Relaxed structures from a DFT study of a Si vacancy near the interface of ZrO2/SiO2 on Si(001)

They can include metastable forms and reference structures, such as a clean host or a free molecule. Learned potentials proposed many of the starting structures, and made any amorphous part.

A periodic cell (H4O130Si121Zr33), relaxed in r2SCAN:
288
Lattice="10.8885 0 0 0 10.8885 0 1.0815 -0.3679 38.1182" pbc="T T T"
O 2.845 2.737 0.155
O 8.303 8.116 0.214
Si 4.028 3.858 0.294
Si 9.448 9.271 0.285
Si 1.585 1.736 0.425
Si 1.989 7.043 0.395
Si 4.085 9.384 0.423
Si 7.186 6.972 0.507
Si 7.504 1.798 0.579
Si 9.171 3.578 0.613
Si 2.813 0.051 1.619
Si 0.227 8.145 1.556
Si 8.47 0.022 1.732
Si 5.665 2.781 1.66
Si 3.021 5.462 1.734
Si 8.291 5.381 1.804
Si 5.615 8.195 1.75
Si 0.089 2.764 1.861
Si 4.259 1.38 2.978
Si 9.763 6.791 3.002
Si 1.514 9.533 3.008
Si 1.545 4.159 3.078
Si 4.328 6.807 3.142
Si 7.014 9.573 3.055
Si 9.77 1.299 3.208
Si 6.911 4.102 3.173
Si 5.609 0.029 4.388
Si 2.913 2.737 4.378
Si 0.191 5.49 4.444
Si 2.892 8.191 4.397
Si 8.381 8.16 4.372
Si 8.332 2.705 4.458
Si 5.627 5.468 4.548
Si 0.239 10.837 4.504
Si 1.595 1.373 5.793
Si 6.958 1.357 5.795
Si 4.226 4.081 5.809
Si 9.716 4.096 5.788
Si 1.536 6.849 5.786
Si 7.039 6.838 5.82
Si 9.712 9.49 5.794
Si 4.262 9.553 5.769
Si 8.338 -0.025 7.117
Si 0.204 2.728 7.133
Si 5.605 2.724 7.146
Si 2.87 5.472 7.133
Si 5.633 8.201 7.14
Si 2.927 0.018 7.176
Si 8.377 5.453 7.182
Si 11.07 8.167 7.175
Si 9.716 1.334 8.451
Si 4.283 1.38 8.546
Si 1.537 4.115 8.51
Si 6.972 4.075 8.495
Si 4.236 6.834 8.472
Si 1.539 9.536 8.523
Si 6.996 9.541 8.524
Si 9.727 6.822 8.559
Si 8.339 2.658 9.799
Si 5.585 5.465 9.802
Si 5.658 0.02 9.889
Si 11.035 -0.013 9.865
Si 2.919 2.78 9.867
Si 11.088 5.462 9.904
Si 2.907 8.185 9.884
Si 8.345 8.182 9.909
Si 1.525 1.392 11.137
Si 9.652 4.046 11.131
Si 6.918 6.79 11.187
Si 4.314 9.535 11.228
Si 7.028 1.351 11.277
Si 4.301 4.14 11.253
Si 1.567 6.824 11.283
Si 9.669 9.562 11.312
Si 8.111 5.227 12.435
Si 2.975 0.124 12.452
Si 11.004 2.7 12.474
Si 5.859 2.931 12.547
Si 11.007 8.136 12.614
Si 5.647 8.152 12.633
Si 2.994 5.525 12.666
Si 8.296 -0.013 12.778
Si 1.493 4.088 13.744
Si 1.587 9.624 13.764
Si 4.387 1.451 13.908
Si 9.498 6.69 13.853
Si 9.597 1.546 14.009
Si 4.425 6.801 14.143
Si 6.943 9.418 14.187
Si 2.654 2.567 15.053
Si 10.865 5.255 15.065
Si 0.474 0.305 15.167
O 7.244 4.403 15.248
Si 3.251 8.767 15.236
Si 5.063 10.447 15.223
Si 8.501 3.297 15.36
Si 6.356 5.811 15.471
Si 8.011 7.616 15.47
O 1.618 1.406 15.568
O 9.827 4.168 15.779
H 0.73 6.018 16.089
O 3.1 3.361 16.403
H 5.357 -0.048 16.633
O 8.092 2.323 16.597
O 11.131 10.359 16.564
O 2.414 8.708 16.687
O 5.513 5.627 16.865
O 8.701 7.873 16.978
Si 1.201 9.437 17.517
Si 2.649 3.449 17.954
Si 7.884 2.754 18.144
O 1.119 4.029 18.081
O 10.067 5.915 18.079
O 6.508 3.601 18.188
Si 5.408 4.776 18.231
Si 9.706 7.487 18.211
O 11.087 8.335 18.156
O 2.731 1.981 18.618
O 9.29 3.463 18.59
O 3.87 4.352 18.568
Si 10.561 4.5 18.705
O 1.905 10.334 18.671
O 7.526 1.473 19.024
O 5.929 5.701 19.448
Si 2.084 0.815 19.527
O 8.979 7.747 19.671
O 0.602 1.347 19.947
O 6.706 10.077 20.04
Si 7.593 0.534 20.321
O 10.812 4.733 20.279
O 9.188 0.243 20.512
O 2.967 0.573 20.86
Si 6.416 5.216 20.918
Si 10.442 1.043 21.118
O 7.87 4.559 21.12
Si 9.217 8.008 21.264
Zr 6.009 8.808 21.374
O 5.34 4.141 21.52
O 10.421 8.949 21.591
O 7.128 1.205 21.708
O 6.402 6.664 21.662
O 3.305 5.738 21.756
Zr 9.768 4.478 21.88
O 10.057 2.411 21.963
O 4.161 8.219 21.973
O 9.355 6.608 22.131
O 7.895 8.61 22.103
O 2.894 3.131 22.203
O 1.57 7.643 22.245
Si 3.942 4.343 22.274
O 11.118 0.283 22.387
Si 3.046 7.157 22.472
O 5.37 10.306 22.638
Zr 3.188 1.009 22.791
O 11.341 4.818 23.221
Zr 0.71 9.207 23.184
Zr 7.627 6.65 23.444
O 2.603 9.945 23.354
Zr 6.621 0.856 23.609
O 4.919 1.945 23.666
O 1.659 1.796 23.829
O 3.901 4.559 23.931
O 6.508 5.01 23.941
Zr 10.47 1.527 24.043
O 8.9 4.88 24.024
O 8.451 1.994 24.095
O 3.372 7.177 24.14
Zr 1.889 3.815 24.238
O 5.917 7.625 24.168
Zr 4.46 9.198 24.231
Zr 10.466 6.016 24.848
O 11.507 7.823 24.776
O 10.663 10.589 24.827
O 8.781 7.476 24.894
O 6.279 10.145 24.96
Zr 5.061 5.926 25.102
O 3.756 0.292 25.182
Zr 7.56 3.617 25.151
O 11.018 3.08 25.336
O 6.618 1.674 25.639
O 1.418 5.454 25.582
Zr 4.567 2.199 25.818
O 2.742 3.017 26.002
O 5.626 4.005 26.067
Zr 2.171 7.301 26.144
O 3.753 8.742 26.147
O 6.743 6.261 26.449
O 8.621 9.77 26.633
O 3.793 6.012 26.652
O 9.814 5.99 26.727
Zr 6.823 -0.23 26.862
Zr 8.326 7.592 26.903
Zr 10.544 10.406 26.911
O 1.5 0.779 26.994
O 1.317 9.12 27.009
Zr 3.065 10.457 27.032
O 9.953 1.458 27.143
O 8.034 3.741 27.058
Zr 0.965 2.731 27.25
O 4.747 0.883 27.47
O 6.502 8.826 27.695
Zr 6.531 4.903 28.035
O 10.006 7.959 28.141
O 1.901 6.848 28.2
O 7.302 1.119 28.325
O 10.427 3.921 28.34
O 2.279 3.747 28.458
Zr 8.931 2.472 28.559
O 4.929 3.662 28.609
Zr 3.388 5.456 28.653
O 8.054 6.184 28.697
Zr 9.992 5.869 28.901
O 5.237 6.385 29.006
O 2.843 9.653 29.013
O 10.643 10.34 29.028
Zr 0.872 8.52 29.137
Zr 5.628 1.86 29.364
O 0.887 1.874 29.526
O 7.326 3.45 29.568
Zr 5.795 8.329 29.552
O 5.431 10.498 29.838
O 3.731 1.497 30.035
O 11.071 6.971 30.288
Zr 2.347 2.954 30.373
O 9.258 1.849 30.473
O 2.872 5.108 30.539
O 7.413 8.212 30.555
Zr 3.609 10.351 30.695
Zr 10.902 0.481 30.773
O 9.57 4.65 30.922
O 4.451 8.478 31.094
O 0.991 9.381 31.056
O 5.861 2.487 31.428
Zr 7.937 3.24 31.588
O 1.963 0.889 31.792
O 1.062 3.678 31.874
Si 7.717 8.409 32.13
O 3.532 3.386 32.24
Si 10.59 4.51 32.157
O 7.077 4.945 32.249
Zr 11.182 7.903 32.339
O 9.182 7.862 32.407
O 9.882 0.055 32.477
O 2.429 7.22 32.455
O 7.45 9.954 32.509
Si 4.848 2.596 32.7
Zr 2.536 5.183 32.661
O 7.827 1.703 32.836
O 11.236 5.834 32.806
O 3.194 9.847 32.902
O 6.521 7.588 32.953
Si 8.41 0.234 33.124
O 4.269 1.12 33.087
Si 2.751 0.492 33.18
O 4.742 5.939 33.171
Zr 4.086 7.974 33.184
O 9.766 3.611 33.271
Si 6.389 5.938 33.288
O 5.452 3.313 34.037
O 11.203 8.734 34.148
O 1.921 0.793 34.498
O 2.416 5.205 34.627
O 8.262 0.058 34.747
O 7.202 5.823 34.696
Si 9.985 3.445 34.927
O 3.407 7.611 35.036
O 11.509 2.892 35.27
O 9.252 7.47 35.439
O 3.487 2.545 35.519
O 8.791 2.509 35.451
O 9.644 4.916 35.496
Si 1.955 1.962 35.631
Si 5.115 2.798 35.564
Si 10.745 8.146 35.572
O 6.199 1.57 35.715
Si 8.488 6.059 35.67
Si 2.424 6.452 35.655
Si 7.812 1.242 35.752
O 11.81 6.988 35.946
O 5.436 3.805 36.809
O 10.79 9.232 36.809
O 1.861 1.266 37.093
O 2.849 5.871 37.113
O 7.851 5.998 37.164
O 8.153 0.778 37.252
H 5.814 9.585 37.328
H 10.741 3.634 37.405
O 4.082 7.88 38.069

A periodic cell (H4O130Si121Zr33, charge -2), relaxed in r2SCAN:
288
Lattice="10.8885 0 0 0 10.8885 0 1.0815 -0.3679 38.1182" pbc="T T T"
O 2.843 2.735 0.133
O 8.304 8.117 0.191
Si 4.027 3.854 0.301
Si 9.45 9.271 0.291
Si 1.587 1.733 0.433
Si 1.989 7.042 0.406
Si 4.086 9.38 0.436
Si 7.19 6.975 0.513
Si 7.501 1.795 0.591
Si 9.17 3.574 0.621
Si 2.814 0.049 1.629
Si 0.227 8.145 1.566
Si 8.468 0.018 1.742
Si 5.66 2.777 1.666
Si 3.02 5.458 1.743
Si 8.297 5.385 1.805
Si 5.619 8.193 1.761
Si 0.092 2.762 1.868
Si 4.255 1.377 2.995
Si 9.765 6.792 3.018
Si 1.514 9.533 3.019
Si 1.546 4.155 3.093
Si 7.015 9.57 3.072
Si 9.77 1.298 3.217
Si 6.914 4.104 3.168
Si 4.331 6.802 3.153
Si 5.609 0.027 4.407
Si 2.912 2.735 4.4
Si 2.895 8.189 4.408
Si 8.383 8.16 4.394
Si 8.329 2.711 4.462
Si 0.194 5.489 4.462
Si 0.239 10.837 4.516
Si 5.636 5.46 4.554
Si 1.587 1.372 5.816
Si 6.958 1.367 5.804
Si 4.238 4.078 5.822
Si 9.711 4.095 5.802
Si 1.546 6.848 5.805
Si 7.04 6.828 5.835
Si 4.263 9.542 5.79
Si 9.712 9.498 5.815
Si 8.335 -0.006 7.132
Si 2.891 5.468 7.149
Si 2.928 0.016 7.193
Si 5.61 2.725 7.172
Si 11.08 2.731 7.157
Si 8.375 5.449 7.206
Si 5.638 8.185 7.161
Si 11.069 8.164 7.189
Si 9.687 1.359 8.494
Si 1.548 4.116 8.513
Si 6.974 4.075 8.534
Si 4.264 6.804 8.516
Si 1.538 9.532 8.537
Si 6.998 9.544 8.525
Si 4.282 1.375 8.566
Si 9.73 6.822 8.58
Si 5.671 0.016 9.899
Si 11.02 -0.011 9.867
Si 8.316 2.679 9.882
Si 2.926 2.793 9.882
Si 5.608 5.439 9.886
Si 11.097 5.449 9.911
Si 2.914 8.171 9.89
Si 8.332 8.186 9.914
Si 1.513 1.393 11.127
Si 9.641 4.116 11.176
Si 6.989 6.775 11.238
Si 4.314 9.525 11.226
Si 6.949 1.372 11.335
Si 4.338 4.056 11.32
Si 1.574 6.819 11.291
Si 9.664 9.563 11.317
Si 2.936 0.092 12.437
Si 10.991 2.708 12.459
Si 8.192 5.3 12.581
Si 5.654 8.14 12.627
Si 11.04 8.169 12.622
Si 5.82 2.87 12.747
Si 3.003 5.494 12.651
Si 8.271 -0.01 12.765
Si 1.494 4.073 13.741
Si 9.581 6.762 13.837
Si 1.587 9.634 13.759
Si 4.309 1.365 13.867
Si 9.576 1.551 13.988
Si 4.42 6.78 14.129
Si 6.938 9.417 14.189
Si 2.631 2.523 15.037
Si 10.876 5.265 15.051
Si 0.448 0.309 15.158
Si 3.245 8.739 15.22
Si 5.032 10.415 15.213
Si 8.48 3.322 15.317
O 7.195 4.38 15.389
Si 6.369 5.819 15.446
Si 8.04 7.616 15.44
O 1.547 1.433 15.624
O 9.806 4.2 15.758
H 0.763 5.962 16.11
O 3.12 3.327 16.383
H 5.306 -0.059 16.623
O 8.133 2.32 16.58
O 11.108 10.341 16.556
O 2.401 8.69 16.685
O 5.528 5.703 16.875
O 8.694 7.87 16.988
Si 1.192 9.432 17.496
Si 2.675 3.442 17.924
Si 7.902 2.766 18.107
O 1.143 4.02 18.083
O 10.086 5.917 18.091
O 6.538 3.634 18.191
Si 5.426 4.802 18.197
Si 9.707 7.487 18.198
O 11.082 8.345 18.18
O 3.892 4.352 18.539
O 2.758 1.987 18.628
O 9.308 3.459 18.597
Si 10.58 4.494 18.684
O 1.899 10.338 18.657
O 7.532 1.493 19.012
Si 2.094 0.815 19.507
O 5.915 5.708 19.455
O 8.977 7.73 19.674
O 0.618 1.358 19.946
O 6.725 10.079 20.024
Si 7.606 0.544 20.293
O 10.825 4.722 20.272
O 9.199 0.246 20.496
O 2.967 0.565 20.854
Si 6.407 5.205 20.908
Si 10.452 1.044 21.103
O 7.866 4.559 21.129
Si 9.215 7.994 21.258
Zr 6.015 8.792 21.332
O 5.338 4.127 21.524
O 10.408 8.945 21.602
O 7.143 1.203 21.691
O 6.389 6.646 21.672
O 3.306 5.728 21.767
Zr 9.773 4.476 21.854
O 10.06 2.405 21.961
O 4.167 8.21 21.985
O 9.361 6.601 22.14
O 7.886 8.59 22.093
O 2.882 3.13 22.203
O 1.573 7.64 22.238
Si 3.942 4.33 22.277
O 11.123 0.281 22.377
Si 3.046 7.151 22.473
O 5.412 10.269 22.611
Zr 3.178 1.006 22.781
O 11.333 4.815 23.218
Zr 0.71 9.206 23.175
O 2.604 9.94 23.343
Zr 7.618 6.632 23.435
Zr 6.63 0.844 23.583
O 4.932 1.93 23.626
O 1.647 1.795 23.83
O 3.904 4.535 23.94
O 6.498 4.994 23.95
Zr 10.465 1.526 24.027
O 8.891 4.875 24.032
O 8.449 1.99 24.09
O 3.365 7.164 24.14
Zr 1.881 3.811 24.234
O 5.915 7.605 24.182
Zr 4.466 9.191 24.21
Zr 10.459 6.016 24.835
O 11.501 7.824 24.768
O 10.659 10.588 24.82
O 8.771 7.474 24.887
O 6.276 10.137 24.951
Zr 7.551 3.606 25.149
Zr 5.057 5.919 25.109
O 3.755 0.295 25.158
O 11.006 3.079 25.332
O 6.608 1.67 25.624
O 1.409 5.458 25.576
Zr 4.546 2.195 25.772
O 2.724 3.024 26.01
O 5.621 4.006 26.092
Zr 2.165 7.305 26.138
O 3.75 8.739 26.135
O 6.734 6.268 26.455
O 8.612 9.776 26.629
O 3.783 6.014 26.655
O 9.811 5.997 26.721
Zr 6.795 -0.223 26.849
Zr 8.318 7.601 26.891
Zr 10.535 10.405 26.901
O 1.492 0.782 26.995
O 1.311 9.123 27.002
Zr 3.07 10.466 27.01
O 9.949 1.459 27.142
O 8.032 3.743 27.057
Zr 0.96 2.733 27.24
O 4.762 0.887 27.461
O 6.5 8.826 27.695
Zr 6.524 4.903 28.033
O 10.002 7.97 28.132
O 1.889 6.85 28.197
O 7.305 1.121 28.32
O 10.422 3.925 28.337
O 2.266 3.758 28.46
Zr 8.925 2.474 28.551
O 4.912 3.696 28.647
Zr 3.387 5.461 28.654
O 8.053 6.185 28.696
Zr 9.991 5.876 28.886
O 5.232 6.401 29.006
O 2.838 9.654 29.005
O 10.639 10.345 29.027
Zr 0.869 8.525 29.128
Zr 5.619 1.861 29.339
O 0.884 1.879 29.529
Zr 5.794 8.337 29.545
O 7.32 3.45 29.563
O 5.427 10.503 29.837
O 3.723 1.497 30.021
O 11.061 6.979 30.283
Zr 2.348 2.961 30.366
O 9.254 1.851 30.469
O 2.859 5.12 30.541
O 7.412 8.219 30.553
Zr 3.6 10.353 30.685
Zr 10.899 0.486 30.766
O 9.568 4.647 30.922
O 4.447 8.482 31.092
O 0.992 9.384 31.053
O 5.858 2.485 31.421
Zr 7.931 3.24 31.578
O 1.962 0.89 31.789
O 1.061 3.675 31.874
Si 7.717 8.413 32.127
O 3.534 3.39 32.233
Si 10.588 4.507 32.156
O 7.076 4.947 32.245
Zr 11.182 7.905 32.334
O 9.181 7.866 32.402
O 9.881 0.059 32.475
O 2.425 7.222 32.454
O 7.45 9.957 32.51
Si 4.849 2.598 32.695
Zr 2.532 5.183 32.66
O 7.825 1.705 32.831
O 11.235 5.833 32.8
O 6.522 7.59 32.95
O 3.193 9.849 32.901
Si 8.41 0.238 33.123
O 4.268 1.123 33.081
Si 2.75 0.494 33.177
O 4.744 5.942 33.167
Zr 4.083 7.976 33.179
O 9.767 3.612 33.273
Si 6.391 5.94 33.285
O 5.451 3.313 34.034
O 11.198 8.737 34.142
O 1.919 0.794 34.493
O 2.423 5.21 34.625
O 8.263 0.063 34.745
O 7.205 5.825 34.692
Si 9.986 3.447 34.931
O 3.409 7.614 35.03
O 11.512 2.892 35.264
O 8.79 2.511 35.445
O 9.253 7.472 35.428
O 3.487 2.544 35.506
O 9.644 4.919 35.493
Si 1.957 1.959 35.634
Si 5.115 2.799 35.565
Si 10.744 8.15 35.572
O 6.2 1.569 35.706
Si 8.488 6.063 35.675
Si 2.428 6.456 35.658
Si 7.813 1.244 35.758
O 11.81 6.988 35.929
O 5.437 3.805 36.806
O 10.795 9.232 36.806
O 1.864 1.261 37.09
O 2.848 5.878 37.113
O 7.848 6.003 37.162
O 8.157 0.779 37.252
H 5.811 9.578 37.335
H 10.731 3.611 37.402
O 4.086 7.875 38.068

A periodic cell (H4O130Si121Zr33, charge +1, net moment 1 μB), relaxed in r2SCAN:
288
Lattice="10.8885 0 0 0 10.8885 0 1.0815 -0.3679 38.1182" pbc="T T T"
O 2.84 2.748 0.18
O 8.303 8.129 0.237
Si 4.027 3.865 0.278
Si 9.451 9.279 0.267
Si 1.581 1.742 0.414
Si 1.994 7.045 0.375
Si 4.092 9.393 0.412
Si 7.191 6.976 0.493
Si 7.507 1.805 0.559
Si 9.179 3.588 0.598
Si 2.818 0.059 1.62
Si 0.233 8.151 1.559
Si 8.471 0.031 1.733
Si 5.667 2.785 1.66
Si 3.022 5.467 1.739
Si 8.303 5.388 1.802
Si 5.62 8.202 1.751
Si 0.087 2.772 1.864
Si 4.259 1.387 2.975
Si 9.77 6.8 2.999
Si 1.516 9.542 3.001
Si 7.018 9.579 3.05
Si 1.548 4.164 3.073
Si 4.329 6.816 3.137
Si 9.767 1.309 3.206
Si 6.914 4.113 3.158
Si 5.612 0.036 4.397
Si 2.914 2.742 4.391
Si 2.894 8.203 4.403
Si 8.386 8.169 4.383
Si 0.24 -0.043 4.506
Si 8.329 2.722 4.46
Si 0.196 5.497 4.454
Si 5.633 5.472 4.545
Si 1.588 1.379 5.8
Si 6.958 1.374 5.79
Si 4.237 4.088 5.806
Si 9.713 4.106 5.788
Si 7.041 6.839 5.817
Si 1.546 6.857 5.791
Si 9.716 9.505 5.799
Si 4.265 9.556 5.775
Si 8.34 0.003 7.122
Si 11.08 2.738 7.146
Si 2.893 5.48 7.141
Si 2.926 0.024 7.187
Si 5.608 2.732 7.162
Si 8.378 5.461 7.197
Si 5.638 8.195 7.152
Si 11.071 8.174 7.184
Si 9.695 1.364 8.48
Si 1.546 4.126 8.492
Si 6.974 4.083 8.511
Si 4.262 6.82 8.503
Si 1.539 9.541 8.53
Si 7.001 9.555 8.505
Si 4.281 1.385 8.552
Si 9.728 6.833 8.568
Si 5.658 0.013 9.888
Si 11.023 -0.003 9.868
Si 8.319 2.689 9.862
Si 2.905 2.788 9.865
Si 5.612 5.448 9.865
Si 11.111 5.469 9.902
Si 2.915 8.182 9.889
Si 8.343 8.212 9.906
Si 1.513 1.398 11.133
Si 9.688 4.079 11.148
Si 6.942 6.834 11.207
Si 4.315 9.531 11.229
Si 7.006 1.326 11.302
Si 4.28 4.112 11.279
Si 1.581 6.83 11.291
Si 9.667 9.576 11.32
Si 2.927 0.086 12.441
Si 8.4 5.523 12.433
Si 11.001 2.696 12.491
Si 5.61 2.68 12.581
Si 11.065 8.198 12.619
Si 2.993 5.518 12.683
Si 5.637 8.16 12.656
Si 8.284 -0.022 12.795
Si 1.492 4.082 13.752
Si 1.596 9.642 13.793
Si 9.649 6.832 13.928
Si 4.259 1.32 13.956
Si 9.577 1.545 14.008
Si 4.42 6.789 14.154
Si 6.938 9.412 14.21
Si 2.597 2.544 15.09
O 7.212 4.38 15.126
Si 10.902 5.264 15.101
Si 0.433 0.299 15.19
Si 8.483 3.308 15.324
Si 3.235 8.728 15.264
Si 5.044 10.387 15.276
Si 6.365 5.792 15.436
Si 8.028 7.616 15.491
O 1.518 1.441 15.632
O 9.787 4.211 15.733
H 0.795 5.94 16.16
O 3.093 3.351 16.405
O 8.079 2.348 16.567
O 11.092 10.314 16.556
H 5.334 -0.062 16.67
O 2.376 8.667 16.692
O 5.551 5.606 16.841
O 8.673 7.869 17.007
Si 1.174 9.418 17.529
Si 2.65 3.452 17.965
Si 7.888 2.746 18.131
O 1.119 4.032 18.08
O 10.055 5.905 18.072
O 6.51 3.589 18.186
Si 5.421 4.773 18.223
Si 9.687 7.472 18.238
O 11.064 8.325 18.18
O 3.878 4.363 18.548
O 2.735 1.985 18.624
O 9.297 3.45 18.566
O 1.896 10.342 18.643
Si 10.559 4.495 18.712
O 7.539 1.448 18.989
O 5.941 5.704 19.433
Si 2.079 0.813 19.524
O 8.956 7.727 19.687
O 0.595 1.342 19.935
O 6.706 10.066 20.024
Si 7.591 0.525 20.305
O 10.804 4.732 20.28
O 9.185 0.237 20.503
O 2.96 0.555 20.85
Si 6.418 5.215 20.909
Si 10.438 1.037 21.111
O 7.87 4.553 21.104
Si 9.208 8.002 21.279
Zr 6.007 8.804 21.369
O 5.337 4.141 21.502
O 10.417 8.944 21.582
O 7.117 1.205 21.684
O 3.299 5.731 21.747
O 6.406 6.661 21.654
Zr 9.759 4.471 21.887
O 10.054 2.407 21.953
O 4.16 8.21 21.966
O 9.35 6.603 22.141
O 7.889 8.611 22.112
O 2.895 3.121 22.187
O 1.568 7.639 22.234
Si 3.94 4.336 22.262
O 11.116 0.278 22.378
Si 3.042 7.15 22.464
O 5.366 10.301 22.627
Zr 3.184 1.002 22.783
O 11.338 4.814 23.215
Zr 0.709 9.201 23.176
O 2.601 9.939 23.345
Zr 7.619 6.646 23.448
Zr 6.619 0.852 23.592
O 4.916 1.938 23.654
O 1.657 1.792 23.819
O 3.899 4.549 23.92
O 6.503 5.002 23.935
Zr 10.468 1.521 24.036
O 8.895 4.871 24.019
O 8.447 1.988 24.081
O 3.367 7.169 24.132
Zr 1.887 3.811 24.229
O 5.91 7.618 24.166
Zr 4.456 9.192 24.223
Zr 10.463 6.01 24.842
O 11.504 7.817 24.767
O 10.662 10.584 24.819
O 8.779 7.471 24.892
O 6.276 10.142 24.947
Zr 7.555 3.609 25.146
Zr 5.054 5.917 25.096
O 3.751 0.288 25.172
O 11.015 3.075 25.327
O 6.614 1.668 25.626
O 1.414 5.448 25.576
Zr 4.562 2.194 25.805
O 2.738 3.013 25.994
O 5.62 3.998 26.064
Zr 2.167 7.296 26.135
O 3.748 8.737 26.138
O 6.739 6.254 26.442
O 3.789 6.006 26.647
O 8.619 9.764 26.624
O 9.811 5.983 26.722
Zr 6.821 -0.235 26.848
Zr 8.322 7.587 26.898
Zr 10.541 10.402 26.901
O 1.496 0.776 26.99
O 1.313 9.115 27.001
Zr 3.062 10.454 27.021
O 9.95 1.454 27.134
O 8.029 3.734 27.054
Zr 0.961 2.728 27.239
O 4.742 0.881 27.461
O 6.5 8.821 27.687
Zr 6.526 4.898 28.029
O 10.003 7.953 28.135
O 1.892 6.84 28.194
O 7.296 1.112 28.315
O 10.422 3.913 28.336
Zr 8.926 2.465 28.549
O 2.274 3.742 28.454
O 4.923 3.66 28.609
Zr 3.384 5.453 28.645
O 8.051 6.176 28.693
Zr 9.99 5.863 28.891
O 5.232 6.383 29.001
O 2.84 9.643 29.003
O 10.64 10.335 29.022
Zr 0.87 8.515 29.126
Zr 5.623 1.853 29.351
O 0.883 1.869 29.525
Zr 5.796 8.325 29.542
O 7.321 3.442 29.563
O 5.424 10.489 29.829
O 3.728 1.49 30.034
O 11.065 6.97 30.287
Zr 2.345 2.948 30.364
O 9.251 1.841 30.468
O 2.866 5.106 30.535
O 7.413 8.212 30.55
Zr 3.601 10.343 30.683
Zr 10.897 0.476 30.763
O 9.567 4.641 30.921
O 0.995 9.377 31.048
O 4.45 8.472 31.091
O 5.862 2.473 31.424
Zr 7.934 3.231 31.575
O 1.962 0.884 31.792
O 1.063 3.673 31.872
Si 7.715 8.409 32.123
O 3.534 3.384 32.235
Si 10.59 4.505 32.152
O 7.079 4.936 32.251
Zr 11.178 7.896 32.318
O 9.179 7.863 32.411
O 9.883 0.049 32.475
O 2.427 7.217 32.452
O 7.446 9.953 32.509
Zr 2.535 5.18 32.647
Si 4.847 2.591 32.691
O 7.83 1.704 32.846
O 11.234 5.83 32.803
O 6.521 7.584 32.947
O 3.198 9.844 32.902
Si 8.411 0.231 33.116
O 4.267 1.123 33.101
Si 2.752 0.487 33.175
O 4.742 5.934 33.17
Zr 4.088 7.971 33.166
O 9.771 3.607 33.274
Si 6.389 5.935 33.279
O 5.451 3.312 34.032
O 11.213 8.725 34.14
O 1.923 0.79 34.498
O 2.412 5.199 34.624
O 8.266 0.054 34.746
O 7.202 5.824 34.694
Si 9.987 3.444 34.92
O 3.413 7.611 35.035
O 11.51 2.891 35.281
O 9.259 7.469 35.449
O 3.49 2.542 35.536
O 8.799 2.509 35.465
Si 5.116 2.795 35.549
O 9.645 4.912 35.503
Si 1.956 1.962 35.621
Si 2.429 6.452 35.637
Si 10.755 8.14 35.557
Si 7.815 1.242 35.739
O 6.203 1.573 35.723
Si 8.491 6.057 35.657
O 11.819 6.992 35.964
O 5.435 3.805 36.804
O 10.792 9.233 36.801
O 1.859 1.269 37.093
O 2.859 5.87 37.106
O 8.15 0.774 37.249
O 7.856 6.001 37.161
H 5.819 9.593 37.318
H 10.767 3.655 37.402
O 4.088 7.886 38.079
